With CHGNet 0.3.0 (machine-learned potential), we obtain for B2 IrAl [Pm-3m] a volume of 13.7 Å³/atom.
With PBE, we obtain for cubic TiLi₂Al intermetallic [Fm-3m] a density of states within about 0.2 eV of the Fermi level of 0.585 states/eV per atom and a mean Fermi velocity of 3.364 10⁵ m/s.
With r²SCAN, we obtain for tetragonal H₂LiN ((110)-plane biaxial strain: -4.5%, cell clamped out of plane) an energy relative to the unstrained cell of 8.268 meV/atom and a mean in-plane stress, positive in tension of -4.158 GPa.
Calculations on monoclinic Ge₅Se₂SnTe₄ [Cm] (uniaxially strained by +1% along [001]) with PBE yield a lattice constant a of 14.04 Å, a lattice constant b of 4.186 Å, a lattice constant c of 12.21 Å, a density of 5.760 g/cm³, a mean distance to the nearest neighbour of 2.763 Å and a shortest distance from Sn to its first shell of neighbours of 2.843 Å.